Calculated properties

Formula; Symmetry; Functional; ħω_p [eV]; Square root of the mean-square Fermi velocity [×10⁵ m/s]; λ × ρ_0 [×10⁻¹⁶ Ω m²]; Current spin polarization [%]
Zr₂TiV; Fm3̄m; r2SCAN meta-GGA; 4.03; 4.23; 13.4; -5